Sc3As2S in P-3m1, +1.2% biaxial strain in the (0001) plane by DFT-LDA => frequency of the lowest Γ-point optical mode (negative values denote imaginary frequencies) 126.9 1/cm
Si3Ge2Sn in I-4m2 by GFN1-xTB (tight binding) => frequency of the lowest Γ-point optical mode (negative values denote imaginary frequencies) 50.36 1/cm